Q: What does r²SCAN give for Mg4FePt5Pd4 (C2/m, #12) (close dopant pair)?
A: The shortest distance between the two Fe atoms is 2.574 Å.

Q: What does PBEsol give for Mn7FeAl8 (I4/mmm, #139) (close dopant pair)?
A: The shortest distance between the two Fe atoms is 2.869 Å.

Q: What does r2SCAN+D3(BJ) give for In7FeSe8 (Cm, #8) (far configuration)?
A: The shortest distance between the two Fe atoms is 5.330 Å.